Simulation summary

Formula & Symmetry & System & Functional & Remark & Result \\
\hline
Cd₃Zn₂SeTe₄ & R3m & Vac_Zn⁰ (site 1 of 2), 40-atom cell, from the pure elements & vdW-DF3-opt2 & doubtful: it includes the strain energy of another functional's geometry & formation energy 2.0 eV \\
CoAl5 & P-3m1 & (10-10) surface, 7.3 Å film & HSE06 & - & work function φ 4.2 eV \\
PdAu3 & P63/mmc & (10-10) surface, 9.8 Å film & optB86b-vdW & - & density of states within about 0.2 eV of the Fermi energy 0.323 states/eV per atom \\
YLuInSc₃Pd₆ & Imm2 & - & HSE06 & - & atomic volume 19 A^3/atom \\